According to DFT-PBEsol, cobalt nickel silicide (Co3NiSi8) (C2/m) (+3% biaxial strain parallel to (100)) has a longest distance from Co to its first shell of neighbours of 2.353 Å and a strain normal to the (100) plane of -1.860 %. According to DFT-PBEsol, titanium cobalt silicide (TiCoSi) (Pnma) has a longest distance from Co to its first shell of neighbours of 2.319 Å. According to DFT-r2SCAN, CoNiAu2Sn4 (C2/m) (-4.5% biaxial strain in the (001) plane) has a longest distance from Co to its first shell of neighbours of 2.661 Å and a strain normal to the (001) plane of 6.114 %. According to DFT-PBEsol, CoAg2Cu (Pmm2) (at 6 GPa) has a longest distance from Co to its first shell of neighbours of 2.748 Å and a change in volume of -3.703 %.